Calculated properties

compound; system; method; remark; result
OH-terminated amorphous SiO2 (4.1 OH nm⁻²); band of the antisymmetric C-H stretch of CH3 bonded to Si (6 modes per cell) at the reacting site after the step O-H* + SiMe3(OEt) → O-SiMe3* + EtOH, 1.5 nm² cell; rev-vdW-DF2; "such values missed their lab check in r2SCAN+rVV10; one small patch, and a learned potential made the glass; the product may have lower forms"; ω_harm (intensity-weighted mean) 3016 cm-1
Si(001)-2×1 surface without adsorbates; band of the bend of SiH bonded to Ge and two Si (2 modes per cell) at the reacting site after the step SiH2Cl2(g) → SiHCl2* + H* (at the two atoms of one dimer (bare Si and bare Ge)), 2.4 nm² cell; GGA-PBEsol; the product may have lower forms; ω_harm (intensity-weighted mean) 580 cm-1
amorphous HfO2 with 6.7 × 10¹⁴ F atoms/cm²; "band of the Hf-F stretch of F bonded to Hf (mixed with the antisymmetric Hf-O stretch of O bonded to three Hf; one mode per cell), 1.2 nm² cell"; rev-vdW-DF2; "such values missed their lab check in r2SCAN+rVV10; one small patch, and a learned potential made the glass"; ω_harm 629 cm-1
β-Si3N4(0001) with 6.0 NH2 and 6.0 NH per nm²; "band of the Si-N stretch of NH2 bonded to Si (mixed with the motion of the slab's own bonds; 2 modes per cell) at the reacting site before the step N-H* + Hf(MeCp)2Me(OMe) → N-Hf(MeCp)2(OMe)* + CH4, 1.5 nm² cell"; GGA-PBEsol; such values missed their lab check in r2SCAN+rVV10; ω_harm (intensity-weighted mean) 827 cm-1